| Compound | System | Method | Remark | d(C_ads–Zr_surf), shortest [Å] | Total Bader charge of the adsorbed molecule [e] |
|---|---|---|---|---|---|
| hydroxylated monoclinic ZrO2 (-111) surface with a bridging OH density of 4.5 nm⁻² | bis(cyclopentadienyl)dimethylhafnium adsorbed, supercell area of 1.33 nm² | r²SCAN+rVV10 | includes a rearrangement of the surface | 2.81 | 0.05 |